Formula; Symmetry; Functional; Mean density of states in a window of roughly ±0.2 eV centred on EF [states/eV per atom]
HfTi2Si6; C222; AM05; 0.399